| formula | case | method | remark | vertical -1 → 0 trap level referenced to the VBM of 4H-SiC [eV] | relaxation energy after the vertical transition from charge -1 to 0 [eV] | mass-weighted displacement ΔQ between charge states 0 and -1 [amu^½ Å] |
|---|---|---|---|---|---|---|
| C on Si's site near the interface of SiO2 on 4H-SiC(1-100) | 1.3 Å into the 4H-SiC from interface 2, at a site bonded to 3 C + 1 O | DFT-HSE06 | one site in one model; one charge is only metastable; this method missed its lab check; includes rebonding | 2.48 | 1.57 | 3.2 |